DFT results

Within r2SCAN, Fe2Ni3 (C2/m) is found to have a bulk modulus of 199 GPa. triclinic Sr3Ga4O9 (P-1, triclinic) was studied in r2SCAN, where its bulk modulus equals 82 GPa. Within r2SCAN, LaMn4Si2 (Cmmm) is found to have a bulk modulus of 81 GPa. monoclinic Mg2Ge2As3P (C2, monoclinic) was studied in r2SCAN, where its bulk modulus equals 62 GPa. ZrTa2N (P4/nmm) was studied in r2SCAN, where its bulk modulus equals 216 GPa. rock-salt YS (Fm-3m) was studied in r2SCAN, where its bulk modulus equals 100 GPa. In experiments on YS (Fm-3m), the bulk modulus is 93 GPa. Within r2SCAN, tetragonal FeGa2Se4 (P-42m, tetragonal) is found to have a bulk modulus of 47 GPa. Within r2SCAN, orthorhombic Nb3SiC (Cmcm, orthorhombic) is found to have a bulk modulus of 231 GPa. Within r2SCAN, orthorhombic ZrFe4Ge2 (Pnnm, orthorhombic) is found to have a bulk modulus of 146 GPa. Within r2SCAN, Rb2GeTeO6 (R3) is found to have a bulk modulus of 69 GPa. Within r2SCAN, rhombohedral HfNbC2 (R-3m, rhombohedral) is found to have a bulk modulus of 280 GPa. ilmenite NaSbO3 (R-3) was studied in r2SCAN, where its bulk modulus equals 85 GPa. rhombohedral PbNiF6 (R-3, rhombohedral) was studied in r2SCAN, where its bulk modulus equals 32 GPa. Within r²SCAN+rVV10, cubic Sr6HfO8 (Fm-3m, cubic) is found to have a bulk modulus of 97 GPa. Within r2SCAN, cubic Mg3HgTe4 (P-43m, cubic) is found to have a bulk modulus of 38 GPa. Mn8Ge (I4/mmm) was studied in r2SCAN, where its bulk modulus equals 79 GPa.